Relaxed structures from a DFT study of In on Ga's site next to interstitial H in GaN (P63mc)

They can include metastable forms and reference structures, such as a clean host or a free molecule. Learned potentials proposed many of the starting structures, and made any amorphous part.

A periodic cell (Ga77HInN78, charge +1), relaxed in HSE06:
157
Lattice="11.1469 -2.7582 5.178 -1.5924 -8.2745 10.356 6.3697 -5.5163 -10.356" pbc="T T T"
N 7.962 -6.437 -8.402
Ga 6.371 -7.356 -7.767
N 6.368 -7.352 -5.804
N 9.557 -7.359 -5.821
N 12.732 -7.365 -5.815
N 4.778 -4.589 -5.815
Ga 6.372 -9.207 -5.206
Ga 9.551 -9.192 -5.174
Ga 4.764 -6.425 -5.2
Ga 7.975 -6.426 -5.206
Ga 11.147 -6.437 -5.184
N 6.364 -9.204 -3.246
N 9.546 -9.189 -3.218
N 12.737 -9.194 -3.217
N 15.926 -9.195 -3.22
N 4.749 -6.418 -3.219
N 7.969 -6.424 -3.246
N 11.149 -6.432 -3.23
N 3.172 -3.664 -3.241
N 6.383 -3.666 -3.241
Ga 6.353 -7.344 -2.76
Ga 4.769 -10.118 -2.602
Ga 7.96 -10.125 -2.601
Ga 11.143 -10.113 -2.591
Ga 14.331 -10.112 -2.589
Ga 12.74 -7.354 -2.594
Ga 15.922 -7.356 -2.592
Ga 9.566 -7.346 -2.602
Ga 7.965 -4.586 -2.599
Ga 4.776 -4.549 -2.632
H 7.452 -7.98 -1.034
N 6.604 -7.488 -0.734
N 3.085 -7.44 -0.697
N 4.804 -4.468 -0.695
N 6.366 -12.867 -0.635
N 4.751 -10.131 -0.641
N 7.96 -10.12 -0.635
N 11.14 -10.11 -0.639
N 14.328 -10.11 -0.635
N 12.744 -7.353 -0.644
N 9.565 -7.348 -0.634
N 7.969 -4.565 -0.638
N 11.149 -4.594 -0.637
N 3.179 -1.817 -0.639
Ga 4.761 -11.979 0
Ga 7.972 -11.971 -0.003
Ga 14.334 -11.954 -0.016
Ga 11.149 -11.95 -0.003
Ga 9.564 -9.198 0.013
Ga 12.732 -9.19 -0.013
In 4.769 -6.431 -0.016
Ga 11.171 -6.43 0
Ga 14.329 -6.427 -0.012
Ga 3.178 -3.644 -0.006
Ga 6.391 -3.62 0.005
Ga 1.587 -0.914 0.001
Ga 6.336 -9.345 0.071
Ga 8.08 -6.332 0.073
N 9.555 -14.711 1.949
N 7.963 -11.953 1.948
N 11.144 -11.952 1.949
N 14.327 -11.967 1.934
N 12.72 -9.188 1.937
N 1.602 -6.443 1.946
N 3.196 -3.684 1.946
N 4.775 -11.952 1.951
N 3.181 -9.198 1.95
N 6.363 -9.203 1.978
N 9.546 -9.191 1.957
N 7.969 -6.427 1.981
N 11.148 -6.434 1.952
N 6.372 -3.677 1.954
N 9.555 -3.678 1.953
N 4.8 -6.451 2.072
Ga 14.29 -10.134 2.544
Ga 6.371 -12.871 2.582
Ga 9.554 -12.874 2.587
Ga 12.731 -12.879 2.583
Ga 4.759 -10.122 2.608
Ga 7.97 -10.125 2.604
Ga 11.139 -10.117 2.586
Ga 3.173 -7.372 2.62
Ga 6.396 -7.37 2.64
Ga 9.571 -7.358 2.607
Ga 12.741 -7.354 2.584
Ga 1.602 -4.602 2.582
Ga 4.785 -4.581 2.622
Ga 7.964 -4.578 2.614
Ga 11.148 -4.595 2.591
Ga 3.188 -1.84 2.583
Ga 6.369 -1.834 2.59
N 14.323 -15.641 4.54
N 6.372 -12.865 4.531
N 9.547 -12.875 4.538
N 12.713 -12.9 4.535
N 1.591 -10.108 4.537
N 4.774 -10.109 4.549
N 7.958 -10.115 4.547
N 11.125 -10.12 4.537
N 12.752 -7.362 4.539
N 1.6 -4.602 4.536
N 11.148 -4.599 4.543
N 3.182 -7.361 4.561
N 6.384 -7.361 4.572
N 9.562 -7.355 4.551
N 4.777 -4.594 4.563
N 7.96 -4.598 4.555
Ga 12.727 -14.728 5.177
Ga 7.963 -11.953 5.178
Ga 11.135 -11.959 5.174
Ga 14.288 -11.997 5.179
Ga 4.784 -11.948 5.167
Ga 3.18 -9.198 5.188
Ga 6.37 -9.2 5.192
Ga 9.546 -9.196 5.182
Ga 12.705 -9.204 5.172
Ga 1.591 -6.438 5.18
Ga 4.779 -6.438 5.182
Ga 7.972 -6.435 5.194
Ga 11.156 -6.436 5.181
Ga 6.368 -3.679 5.191
Ga 9.555 -3.685 5.184
N 12.739 -14.713 7.129
N 11.146 -11.952 7.127
N 7.965 -11.949 7.131
N 3.184 -9.195 7.136
N 6.374 -9.191 7.137
N 9.558 -9.195 7.13
N 1.589 -6.439 7.133
N 4.776 -6.434 7.133
N 7.967 -6.433 7.139
N 11.156 -6.438 7.133
Ga 9.556 -12.867 7.765
Ga 12.732 -12.875 7.765
Ga 1.587 -10.103 7.765
Ga 4.782 -10.103 7.766
Ga 7.966 -10.109 7.767
Ga 11.148 -10.114 7.765
Ga -0.004 -7.356 7.767
Ga 3.187 -7.355 7.764
Ga 6.371 -7.351 7.765
Ga 9.559 -7.357 7.761
N 4.791 -10.079 9.716
N 7.968 -10.1 9.719
N 11.149 -10.111 9.717
N 3.19 -7.352 9.716
N 9.556 -7.356 9.711
N 6.371 -7.344 9.715
Ga 7.982 -11.924 10.358
Ga 11.149 -11.947 10.354
Ga 3.188 -9.186 10.353
Ga 6.38 -9.175 10.355
Ga 9.561 -9.19 10.353
N 11.143 -11.948 12.306
N 6.369 -9.197 12.306
N 9.553 -9.195 12.307
Ga 7.96 -10.112 12.943

A periodic cell (Ga77HInN78, charge -1), relaxed in HSE06:
157
Lattice="11.1469 -2.7582 5.178 -1.5924 -8.2745 10.356 6.3697 -5.5163 -10.356" pbc="T T T"
N 7.964 -6.431 -8.411
Ga 6.371 -7.344 -7.774
N 9.548 -7.351 -5.821
N 12.716 -7.36 -5.816
N 6.37 -7.349 -5.822
N 4.756 -4.614 -5.764
Ga 6.376 -9.188 -5.197
Ga 4.779 -6.45 -5.156
Ga 7.959 -6.441 -5.164
Ga 11.138 -6.44 -5.174
N 6.386 -9.189 -3.26
N 9.576 -9.182 -3.251
N 12.742 -9.193 -3.227
N 15.917 -9.199 -3.225
N 4.784 -6.451 -3.208
N 7.96 -6.442 -3.214
N 11.145 -6.436 -3.223
N 3.186 -3.685 -3.212
N 6.368 -3.679 -3.22
Ga 4.772 -10.076 -2.642
Ga 7.981 -10.105 -2.62
Ga 11.149 -10.11 -2.589
Ga 14.331 -10.115 -2.59
Ga 6.376 -7.375 -2.559
Ga 9.555 -7.355 -2.585
Ga 12.733 -7.355 -2.586
Ga 4.782 -4.608 -2.585
Ga 7.961 -4.6 -2.588
Ga 15.89 -7.375 -2.534
N 8.045 -10.069 -0.706
N 4.718 -9.926 -0.75
N 11.172 -10.109 -0.637
N 14.337 -10.109 -0.641
N 6.387 -7.376 -0.614
N 12.74 -7.351 -0.633
N 3.161 -7.312 -0.636
N 9.569 -7.337 -0.634
N 4.791 -4.615 -0.633
N 7.965 -4.598 -0.636
N 11.15 -4.595 -0.646
N 3.215 -1.883 -0.635
In 4.84 -11.917 0.009
Ga 7.897 -11.898 0.031
Ga 11.138 -11.949 0.002
Ga 14.32 -11.948 -0.021
Ga 6.389 -9.283 0.032
Ga 9.58 -9.181 -0.013
Ga 12.749 -9.191 0.002
Ga 4.795 -6.458 -0.002
Ga 7.96 -6.444 0.003
Ga 11.151 -6.428 0.002
Ga 14.326 -6.435 0.018
Ga 3.201 -3.701 -0.001
Ga 6.372 -3.678 -0.003
Ga 9.556 -3.681 -0.009
Ga 1.621 -0.969 -0.017
H 6.406 -11.013 0.68
N 14.311 -11.936 1.916
N 3.191 -9.193 1.946
N 9.552 -9.196 1.949
N 9.559 -3.682 1.94
N 9.561 -14.717 1.955
N 8.009 -11.979 2.014
N 11.157 -11.951 1.958
N 12.737 -9.189 1.954
N 6.372 -9.141 2.015
N 1.59 -6.433 1.953
N 4.776 -6.427 1.955
N 7.968 -6.426 1.959
N 11.145 -6.439 1.955
N 3.187 -3.676 1.952
N 6.375 -3.679 1.952
N 4.736 -11.976 2.153
Ga 6.384 -12.866 2.622
Ga 9.579 -12.883 2.609
Ga 12.746 -12.869 2.584
Ga 4.79 -10.103 2.623
Ga 7.952 -10.12 2.592
Ga 11.143 -10.113 2.587
Ga 14.327 -10.112 2.593
Ga 3.19 -7.356 2.582
Ga 9.551 -7.36 2.587
Ga 12.736 -7.354 2.594
Ga 6.372 -7.329 2.61
Ga 1.594 -4.592 2.579
Ga 4.779 -4.595 2.585
Ga 7.969 -4.595 2.588
Ga 11.149 -4.597 2.583
Ga 3.185 -1.833 2.582
Ga 6.371 -1.841 2.586
N 14.231 -15.685 4.501
N 12.729 -12.871 4.541
N 1.603 -10.118 4.538
N 11.141 -10.112 4.544
N 3.188 -7.355 4.533
N 9.549 -7.36 4.544
N 12.732 -7.346 4.546
N 1.598 -4.592 4.526
N 4.778 -4.598 4.536
N 7.951 -4.614 4.542
N 11.139 -4.606 4.538
N 6.378 -12.879 4.578
N 9.563 -12.877 4.565
N 4.773 -10.102 4.579
N 7.96 -10.114 4.555
N 6.364 -7.345 4.566
Ga 12.715 -14.716 5.176
Ga 4.772 -11.955 5.175
Ga 7.967 -11.953 5.185
Ga 11.147 -11.951 5.183
Ga 14.306 -11.907 5.162
Ga 3.182 -9.186 5.192
Ga 6.37 -9.189 5.186
Ga 9.549 -9.197 5.178
Ga 12.725 -9.178 5.179
Ga 1.6 -6.431 5.159
Ga 4.77 -6.432 5.185
Ga 7.958 -6.44 5.184
Ga 11.138 -6.435 5.176
Ga 3.191 -3.672 5.163
Ga 6.368 -3.68 5.175
Ga 9.538 -3.691 5.175
N 12.73 -14.715 7.134
N 7.964 -11.951 7.139
N 11.153 -11.951 7.136
N 3.179 -9.186 7.143
N 6.369 -9.194 7.139
N 9.555 -9.194 7.132
N 1.606 -6.428 7.095
N 4.77 -6.433 7.136
N 7.96 -6.439 7.136
N 11.144 -6.432 7.129
Ga 0.029 -7.383 7.713
Ga 9.557 -12.872 7.762
Ga 12.752 -12.875 7.763
Ga 1.594 -10.119 7.773
Ga 4.772 -10.113 7.768
Ga 7.961 -10.112 7.769
Ga 11.148 -10.112 7.765
Ga 6.361 -7.355 7.765
Ga 9.555 -7.355 7.765
Ga 3.173 -7.344 7.793
N 0.133 -7.504 9.606
N 4.776 -10.113 9.72
N 7.963 -10.111 9.72
N 11.149 -10.113 9.715
N 6.364 -7.355 9.712
N 9.554 -7.354 9.715
N 3.179 -7.337 9.739
Ga 11.152 -11.961 10.334
Ga 6.365 -9.191 10.348
Ga 3.181 -9.177 10.354
Ga 9.556 -9.193 10.355
N 11.151 -11.984 12.271
N 6.364 -9.19 12.297
N 9.559 -9.193 12.309
Ga 7.952 -10.118 12.927

A periodic cell (Ga77HInN78, charge +1), relaxed in DD-r2SCAN (18.4% exact exchange):
157
Lattice="11.0986 -2.7462 5.1569 -1.5855 -8.2385 10.3138 6.342 -5.4924 -10.3138" pbc="T T T"
N 7.927 -6.41 -8.367
Ga 6.343 -7.325 -7.734
N 6.34 -7.32 -5.78
N 9.515 -7.328 -5.797
N 12.676 -7.334 -5.791
N 4.757 -4.57 -5.791
Ga 6.344 -9.168 -5.185
Ga 9.51 -9.153 -5.152
Ga 4.743 -6.397 -5.178
Ga 7.94 -6.398 -5.185
Ga 11.098 -6.41 -5.163
N 6.337 -9.164 -3.232
N 12.681 -9.154 -3.204
N 15.856 -9.156 -3.207
N 9.504 -9.149 -3.205
N 4.727 -6.39 -3.205
N 7.935 -6.397 -3.233
N 11.101 -6.404 -3.217
N 6.355 -3.65 -3.228
N 3.158 -3.648 -3.228
Ga 6.325 -7.312 -2.75
Ga 4.748 -10.074 -2.591
Ga 7.926 -10.083 -2.59
Ga 11.094 -10.07 -2.58
Ga 14.268 -10.069 -2.578
Ga 9.525 -7.314 -2.591
Ga 12.684 -7.323 -2.583
Ga 15.852 -7.324 -2.581
Ga 7.93 -4.566 -2.588
Ga 4.755 -4.528 -2.621
H 7.417 -7.942 -1.037
N 6.574 -7.455 -0.731
N 3.068 -7.409 -0.695
N 4.782 -4.445 -0.693
N 6.338 -12.811 -0.632
N 4.73 -10.087 -0.638
N 7.926 -10.078 -0.632
N 11.092 -10.067 -0.636
N 14.265 -10.066 -0.632
N 9.524 -7.317 -0.632
N 12.689 -7.321 -0.642
N 11.1 -4.574 -0.634
N 7.934 -4.547 -0.635
N 3.164 -1.809 -0.636
Ga 4.74 -11.927 0.001
Ga 7.937 -11.92 -0.002
Ga 11.101 -11.899 -0.003
Ga 14.271 -11.903 -0.015
Ga 9.522 -9.159 0.013
Ga 12.676 -9.15 -0.013
In 4.75 -6.405 -0.018
Ga 11.123 -6.403 0
Ga 14.266 -6.4 -0.012
Ga 3.164 -3.628 -0.005
Ga 6.363 -3.604 0.005
Ga 1.579 -0.91 0.002
Ga 6.31 -9.305 0.07
Ga 8.045 -6.306 0.073
N 9.513 -14.648 1.941
N 4.754 -11.9 1.943
N 7.928 -11.901 1.94
N 11.095 -11.901 1.941
N 14.264 -11.916 1.926
N 3.167 -9.158 1.942
N 9.504 -9.151 1.949
N 12.663 -9.148 1.928
N 1.595 -6.415 1.939
N 11.099 -6.406 1.944
N 3.182 -3.669 1.939
N 6.344 -3.662 1.946
N 9.513 -3.662 1.945
N 6.335 -9.164 1.97
N 7.934 -6.4 1.973
N 4.779 -6.423 2.066
Ga 14.226 -10.091 2.533
Ga 6.343 -12.815 2.572
Ga 9.512 -12.819 2.576
Ga 12.675 -12.823 2.573
Ga 4.738 -10.078 2.598
Ga 7.935 -10.082 2.594
Ga 11.09 -10.073 2.576
Ga 3.159 -7.34 2.61
Ga 6.368 -7.339 2.631
Ga 9.529 -7.327 2.597
Ga 12.685 -7.322 2.574
Ga 1.594 -4.583 2.572
Ga 4.764 -4.561 2.612
Ga 7.929 -4.559 2.603
Ga 11.099 -4.575 2.581
Ga 3.174 -1.833 2.573
Ga 6.341 -1.827 2.58
N 14.26 -15.574 4.522
N 6.344 -12.809 4.513
N 9.505 -12.82 4.519
N 12.657 -12.845 4.516
N 1.584 -10.065 4.519
N 4.753 -10.065 4.53
N 7.923 -10.072 4.529
N 11.076 -10.076 4.519
N 3.168 -7.329 4.542
N 9.52 -7.324 4.532
N 12.696 -7.33 4.521
N 1.593 -4.582 4.518
N 4.755 -4.574 4.545
N 7.925 -4.578 4.537
N 11.099 -4.58 4.525
N 6.356 -7.33 4.554
Ga 4.763 -11.896 5.147
Ga 12.672 -14.665 5.157
Ga 7.928 -11.902 5.158
Ga 11.087 -11.908 5.153
Ga 14.225 -11.946 5.158
Ga 3.166 -9.158 5.168
Ga 6.342 -9.161 5.172
Ga 9.504 -9.156 5.162
Ga 12.649 -9.165 5.151
Ga 1.584 -6.411 5.16
Ga 4.758 -6.411 5.162
Ga 7.937 -6.407 5.173
Ga 11.107 -6.409 5.16
Ga 6.34 -3.663 5.17
Ga 9.513 -3.669 5.163
N 12.683 -14.649 7.1
N 7.93 -11.898 7.102
N 11.098 -11.9 7.097
N 3.17 -9.156 7.107
N 6.346 -9.152 7.108
N 9.516 -9.155 7.102
N 1.582 -6.412 7.104
N 4.755 -6.407 7.104
N 7.932 -6.406 7.11
N 11.107 -6.41 7.104
Ga 9.515 -12.812 7.734
Ga 12.676 -12.819 7.734
Ga 1.579 -10.059 7.734
Ga 4.761 -10.059 7.735
Ga 7.931 -10.066 7.736
Ga 11.1 -10.071 7.734
Ga -0.004 -7.324 7.736
Ga 3.173 -7.324 7.733
Ga 6.343 -7.32 7.734
Ga 9.517 -7.325 7.73
N 7.933 -10.057 9.679
N 11.101 -10.067 9.677
N 4.77 -10.036 9.677
N 3.176 -7.321 9.676
N 6.343 -7.312 9.675
N 9.514 -7.325 9.672
Ga 7.947 -11.873 10.316
Ga 11.1 -11.896 10.313
Ga 9.519 -9.15 10.311
Ga 3.173 -9.146 10.311
Ga 6.352 -9.135 10.313
N 11.093 -11.896 12.256
N 6.341 -9.158 12.256
N 9.512 -9.155 12.257
Ga 7.926 -10.069 12.891

A periodic cell (Ga77HInN78, charge -1), relaxed in DD-r2SCAN (18.4% exact exchange):
157
Lattice="11.0986 -2.7462 5.1569 -1.5855 -8.2385 10.3138 6.342 -5.4924 -10.3138" pbc="T T T"
N 7.929 -6.403 -8.377
Ga 6.343 -7.312 -7.743
N 6.342 -7.317 -5.799
N 9.505 -7.318 -5.798
N 12.66 -7.327 -5.793
N 4.735 -4.594 -5.741
Ga 6.348 -9.148 -5.177
Ga 11.088 -6.411 -5.153
Ga 4.758 -6.422 -5.135
Ga 7.924 -6.413 -5.143
N 12.686 -9.153 -3.215
N 15.848 -9.158 -3.213
N 6.358 -9.148 -3.248
N 9.534 -9.141 -3.239
N 4.763 -6.423 -3.195
N 7.925 -6.414 -3.201
N 11.096 -6.407 -3.21
N 3.172 -3.669 -3.199
N 6.34 -3.663 -3.207
Ga 7.947 -10.06 -2.61
Ga 11.1 -10.066 -2.579
Ga 14.268 -10.071 -2.58
Ga 4.75 -10.031 -2.633
Ga 9.514 -7.323 -2.574
Ga 12.677 -7.323 -2.576
Ga 4.761 -4.588 -2.574
Ga 7.926 -4.58 -2.577
Ga 6.348 -7.343 -2.548
Ga 15.821 -7.343 -2.523
N 8.013 -10.024 -0.705
N 4.696 -9.879 -0.749
N 11.124 -10.064 -0.635
N 14.275 -10.065 -0.639
N 3.146 -7.279 -0.634
N 6.36 -7.345 -0.612
N 9.528 -7.305 -0.632
N 12.685 -7.318 -0.631
N 4.771 -4.596 -0.631
N 7.93 -4.578 -0.633
N 11.101 -4.575 -0.644
N 3.201 -1.875 -0.633
In 4.817 -11.866 0.007
Ga 11.089 -11.897 0.002
Ga 14.257 -11.896 -0.021
Ga 7.862 -11.845 0.031
Ga 6.361 -9.245 0.033
Ga 12.694 -9.15 0.003
Ga 9.539 -9.14 -0.012
Ga 4.774 -6.431 -0.002
Ga 7.925 -6.416 0.003
Ga 11.102 -6.4 0.002
Ga 14.264 -6.407 0.018
Ga 3.187 -3.686 -0.001
Ga 6.344 -3.662 -0.003
Ga 9.514 -3.664 -0.009
Ga 1.614 -0.965 -0.017
H 6.379 -10.964 0.661
N 9.519 -14.652 1.946
N 11.108 -11.898 1.949
N 14.248 -11.884 1.907
N 3.177 -9.153 1.938
N 9.511 -9.155 1.941
N 12.681 -9.148 1.946
N 1.583 -6.405 1.945
N 4.755 -6.399 1.946
N 11.096 -6.41 1.946
N 3.173 -3.66 1.943
N 6.347 -3.662 1.944
N 9.517 -3.666 1.931
N 7.973 -11.926 2.006
N 6.344 -9.102 2.007
N 7.933 -6.398 1.95
N 4.716 -11.923 2.145
Ga 6.357 -12.81 2.613
Ga 9.537 -12.826 2.598
Ga 12.69 -12.813 2.574
Ga 4.768 -10.058 2.614
Ga 7.917 -10.076 2.583
Ga 11.094 -10.069 2.576
Ga 14.264 -10.068 2.583
Ga 3.175 -7.323 2.571
Ga 6.344 -7.297 2.599
Ga 9.509 -7.327 2.577
Ga 12.681 -7.321 2.584
Ga 1.587 -4.572 2.569
Ga 4.758 -4.575 2.574
Ga 7.933 -4.574 2.578
Ga 11.1 -4.577 2.573
Ga 3.171 -1.825 2.572
Ga 6.343 -1.833 2.576
N 14.165 -15.619 4.481
N 9.52 -12.82 4.546
N 12.673 -12.815 4.522
N 1.596 -10.074 4.518
N 7.925 -10.069 4.537
N 11.092 -10.067 4.525
N 3.173 -7.323 4.514
N 6.336 -7.314 4.547
N 9.507 -7.328 4.525
N 12.676 -7.313 4.527
N 1.591 -4.571 4.506
N 4.757 -4.578 4.517
N 7.915 -4.594 4.522
N 11.09 -4.585 4.519
N 6.35 -12.823 4.56
N 4.752 -10.058 4.561
Ga 14.243 -11.854 5.141
Ga 1.593 -6.402 5.137
Ga 3.177 -3.655 5.142
Ga 12.658 -14.652 5.155
Ga 4.751 -11.903 5.155
Ga 7.932 -11.901 5.165
Ga 11.098 -11.899 5.162
Ga 9.507 -9.157 5.158
Ga 3.168 -9.146 5.172
Ga 6.341 -9.149 5.165
Ga 12.669 -9.137 5.158
Ga 4.749 -6.404 5.164
Ga 7.923 -6.413 5.163
Ga 11.089 -6.407 5.155
Ga 6.339 -3.664 5.154
Ga 9.496 -3.676 5.153
N 12.675 -14.651 7.104
N 7.929 -11.899 7.11
N 11.105 -11.899 7.106
N 6.341 -9.154 7.11
N 9.513 -9.154 7.103
N 3.165 -9.145 7.114
N 1.598 -6.4 7.065
N 4.749 -6.405 7.106
N 7.925 -6.411 7.107
N 11.095 -6.404 7.1
Ga 9.515 -12.816 7.73
Ga 12.696 -12.819 7.731
Ga 1.587 -10.075 7.741
Ga 4.751 -10.069 7.737
Ga 7.926 -10.068 7.738
Ga 11.099 -10.068 7.734
Ga 0.029 -7.351 7.681
Ga 6.333 -7.322 7.734
Ga 9.513 -7.323 7.734
Ga 3.158 -7.311 7.762
N 0.135 -7.474 9.565
N 4.754 -10.068 9.681
N 7.928 -10.067 9.681
N 11.1 -10.069 9.675
N 3.165 -7.304 9.699
N 6.335 -7.322 9.672
N 9.512 -7.322 9.675
Ga 11.104 -11.909 10.292
Ga 6.336 -9.15 10.306
Ga 9.514 -9.153 10.313
Ga 3.167 -9.137 10.312
N 11.102 -11.932 12.22
N 6.336 -9.149 12.246
N 9.517 -9.153 12.259
Ga 7.917 -10.074 12.873
